Computed values

formula	symmetry	method	remark	effective mass of electrons [m_e]
TlGa$_3$O$_4$Cl$_4$	Fmm2	r2SCAN+D3(BJ)	-	0.38
B1 Cl2 Cs1 O3 Zn2	R32, No. 155	DFT (r2SCAN)	-	0.49
Mg$_5$HgS$_2$Te$_4$	P3m1	DFT (r2SCAN)	-	0.18
Rb$_2$CsTeH	P4/mmm	DFT (PBEsol)	-	0.41
Na$_2$Li$_2$Zn$_2$Se$_3$S	Cm	hybrid DFT (HSE06)	-	0.19
NaAgCaSnS$_4$	I$\bar{4}$	vdW-DF3-opt2	-	0.34
MgCd$_2$ZnSe$_4$	Amm2	SG4	-	0.10
KNaCa$_2$Cl$_2$Br$_4$	Amm2	DFT (r2SCAN)	doubtful	0.79
In2Se2BrI	Cm	rVV10	doubtful: it relaxed to a cell whose proportions differ from the given one's by over 8%	0.14
HfSnPtS$_6$	P3m1	r2SCAN-L	-	0.56
CdGa$_4$P$_4$Te	R3m	r2SCAN+D3(BJ)-ATM	-	0.15
Na$_2$PdS$_2$	Cmc2$_1$	hybrid DFT (HSE06)	-	0.65